{"compound": "α-cristobalite SiO2(101) surface with 4.9 single silanol groups/nm²", "system": "reaction Y-O-H* + Sn(NMe2)4 → Y-O-Sn(NMe2)3* + HNMe2 (next cycle's ligand exchange; following O-H* + YCp3 → O-Y(C5H5)2* + CpH and then O-Y(C5H5)2* + H2O → O-Y(C5H5)(OH)* + CpH and then O-Y(C5H5)(OH)* + H2O → O-Y(OH)2* + CpH; the grafted Y is bonded to three O and one OH of the surface), 1.63 nm² cell", "method": "RPBE//r²SCAN+rVV10", "remark": "not checked against measurements; a surface group had already gained or lost an atom, unlike in the equation; the starting fragment isn't quite the equation's", "adsorption energy before reaction (negative if bound) [eV]": -0.05, "reaction energy (from the separated reactants to the separated products) [eV]": -0.15, "reaction energy (from the separated reactants to the adsorbed products, before desorption) [eV]": 0.06, "desorption energy of the gaseous product [eV]": -0.21}
{"compound": "diamond cubic Si", "space_group": "Fd-3m", "system": "Se on Si's site next to interstitial Cl, charge 0, spin 1/2, about Cs symmetry, nucleus: Si with 4 Si at 2.35 to 2.36 Å, 4.65 Å from the atom with the most spin, mean of 2 alike", "method": "r²SCAN on HSE06 geometries", "remark": "probably depends on the cell's size; sensitive to the k-mesh", "net spin on the atom (in its Voronoi cell) [electrons]": 0.004}
{"compound": "SnSe2 under ZrSSe (S-Zr-Se from the bottom), AbC BaC-stacked bilayer", "system": "sites lettered from the bottom, anions in capitals, strained to a common lattice", "method": "r²SCAN+rVV10", "remark": "not checked against measurements", "valence band maximum relative to the vacuum above (at 0.24 of the way from Γ to M) [eV]": -6.345, "share of the valence band maximum on layer 1 from the bottom [%]": 99, "share of the valence band maximum on layer 2 from the bottom [%]": 1, "conduction band minimum relative to the vacuum above (at M) [eV]": -5.303, "share of the conduction band minimum on layer 1 from the bottom [%]": 94, "share of the conduction band minimum on layer 2 from the bottom [%]": 6}
{"compound": "rutile stannic oxide", "system": "C_O center, net spin 1 μB at charge +3 and 0 μB at charge +2", "method": "DD-r²SCAN", "remark": "it has rearranged away from the named sites; the same atoms are lower as another defect; the carrier changes its orbital on the way; one vibration describes it poorly; from an extrapolated curve; such barriers missed their lab check, and real ones can be far lower", "classical capture barrier from the configuration-coordinate curves (electron capture at charge +3) [eV]": 0.14, "Marcus capture barrier (electron capture at charge +3) [eV]": 0.05, "Marcus capture barrier (hole capture at charge +2) [eV]": 0.02}
{"compound": "cubic strontium titanium oxide", "system": "Zn_Ti center", "method": "HSE06", "remark": "this charge state isn't settled", "distance from the Zn atom to its nearest neighbour, O (charge +2) [Å]": 1.92, "displacement of the Zn atom from the lattice site (charge +2) [Å]": 0.20}
{"compound": "interfacial N dangling bond backed by three Ga, with F added, in Al2O3/GaN(0001)", "system": "1.3 Å into the GaN from interface 2, the N face, (000-1), of GaN against Al2O3", "method": "HSE06", "remark": "one site in one model", "length of the F atom's shortest bond, to N (charge state 0) [Å]": 1.437}
{"compound": "anatase TiO2(001) hydroxylated to 4.7 terminal OH groups/nm²", "system": "C atom (bonded to 2 H, C and P) of intact adsorbed BuPO3H2, coverage 0.78 per nm²", "method": "HSE06 ΔSCF on r²SCAN+rVV10 geometries", "remark": "not checked against measurements; the real surface's full reconstruction is left out", "core-level C 1s binding-energy shift (relative to C bonded to 2 H, C and P in gaseous BuPO3H2) [eV]": -0.12}
{"compound": "monoclinic zirconium oxide", "system": "Ta_Zr–Va_O complex, charge -3, on the O site with 3 Zr at 2.05 to 2.16 Å, atom: O with 3 Zr at 2.07 to 2.29 Å and 1 Ta at 2.15 Å, 2.1 Å from the defect", "method": "r²SCAN ΔSCF", "remark": "such values missed their lab check", "core-level O 1s binding-energy shift (relative to the same site in the perfect crystal) [eV]": -0.69, "core-level O 1s binding-energy shift (relative to the mean over O's sites in the perfect crystal) [eV]": -0.46, "initial-state part of the O 1s shift (relative to the same site in the perfect crystal) [eV]": -0.50, "final-state (screening) part of the O 1s shift (relative to the same site in the perfect crystal) [eV]": -0.19}
{"compound": "amorphous In-Ga-Zn oxide (In:Ga:Zn = 3:1:1)", "system": "O atom (bonded to 3 In and 1 Ga; 3.95 Å from the defect) at interstitial H (charge -1; as a hydroxyl; nearest metals In at 2.7 Å, In at 2.7 Å, In at 2.7 Å, In at 2.8 Å and Ga at 3.1 Å)", "method": "r2SCAN", "remark": "such values missed their lab check; a learned potential made the glass; metals trap two of the electrons, and in HSE06 such forms are almost never as stable as charge +1; includes a lasting rearrangement of the glass", "quadrupole coupling C_Q of ¹⁷O [MHz]": 2.98, "field-gradient asymmetry η": 0.74}
{"compound": "zircon-type hafnium orthosilicate", "system": "Ti_Hf–Va_O complex, charge -1, spin 1/2, about Cs symmetry, nucleus: O with 1 Si at 1.64 Å, 1 Hf at 2.09 Å and 1 Ti at 2.21 Å, 2.21 Å from the atom with the most spin", "method": "DD-PBE0 on HSE06 geometries", "remark": "the sign means little, as η is near 1", "quadrupole coupling eQVzz/h of ¹⁷O [MHz]": -3.35}
{"compound": "Si–N bond-breaking reaction between HF2⁻ and a cluster mimicking silicon nitride (Si(NH2)2(OH)-NHSiH3) under aqueous conditions", "system": "4 further explicit waters, etchant at 1 mol/L, associative path", "method": "PBE0-D3(BJ)/SMD//B3LYP-D4", "remark": "this method missed its lab check; the change with temperature is unreliable; probably overstates the barrier, as another protonated group would leave first; ωB97M-V's Si-N barriers are far below those from measured etch rates", "log10 of the Eyring rate per bond in s⁻¹ (80 °C, 1 mol/L of etchant)": 3.2}
{"compound": "the reaction SiH3Cl* → SiH3* + Cl* on Si-terminated CoSi2(111) precovered with 0.7 iPr-dad per nm²", "system": "1.49 nm² cell, iPr-dad: 1,4-diisopropyl-1,4-diazabutadiene", "method": "r²SCAN+rVV10//rev-vdW-DF2", "remark": "the same calculation in rev-vdW-DF2 missed its lab check on clean surfaces' barriers", "activation barrier from the adsorbed reactant [eV]": 0.88, "reverse activation barrier from the separately adsorbed products [eV]": 1.92, "energy of the transition state relative to the gas-phase reactant [eV]": 0.49}
{"compound": "bare monoclinic HfO2(-111)", "system": "surface Hf atom (bonded to 6 O, and to N of the adsorbate; 0.9 Å below the adsorbate-free surface's top heavy atom) beside the adsorbed product of the step SiH2(NEt2)2 → SiH2(NEt2)* + NEt2*, coverage 0.76 per nm²", "method": "r²SCAN ΔSCF on r²SCAN+rVV10 geometries", "remark": "its lab check passed, but had no case like this; the product may have lower forms; less sure for a transition metal in a compound", "core-level Hf 4f7/2 binding-energy shift (relative to the substrate's own line) [eV]": 0.31, "initial-state part of the Hf 4f7/2 shift (relative to the substrate's own line) [eV]": 0.32, "final-state (screening) part of the Hf 4f7/2 shift (relative to the substrate's own line) [eV]": -0.01}
{"compound": "a-InGaZnO4 (6.9 OH/nm²)", "system": "Cl atom (in Cl4Ta; bonded to Ta, and to In of the surface) of reacted TaCl5 (split into Cl4Ta (on In and O) and Cl (on Ga)), coverage 0.86 per nm²", "method": "PBEsol ΔSCF on r²SCAN+rVV10 geometries", "remark": "not checked against measurements; one small patch, and a learned potential made the glass; the surface is metastable, as it has a lower form; other products may be lower", "core-level Cl 2p3/2 binding-energy shift (relative to Cl bonded to Ta in gaseous TaCl5, a mean over 5 such atoms) [eV]": -2.60}
{"compound": "RuO(cymene) adsorbed on Ru(10-15) precovered with 8.9 O per nm²", "system": "1.69 nm² cell, cymene: p-cymene", "method": "optB88-vdW//rev-vdW-DF2", "remark": "the same calculation in rev-vdW-DF2 missed its lab check on clean surfaces; the layer rearranges into a higher form than its reference, and a lower one may exist; the layer has a lower arrangement that the search missed; the search may have missed a lower arrangement of the layer", "formation energy (against Ru(s), CH4(g), H2O(g) and H2(g)) [eV]": 7.04}
{"compound": "theta-aluminium oxide", "space_group": "No. 12", "system": "Hf_Al–Va_Al complex, charge -1, spin 1/2, on the Al site with 4 O at a mean 1.77 Å and the Al site with 6 O at a mean 1.93 Å, about Cs symmetry, nucleus: Al with 6 O at 1.80 to 2.08 Å, part of the defect, 6.32 Å from the atom with the most spin", "method": "HSE06", "quadrupole coupling eQVzz/h of ²⁷Al [MHz]": -11.0, "field-gradient asymmetry η": 0.56, "net spin on the atom (in its Voronoi cell) [electrons]": 0.000}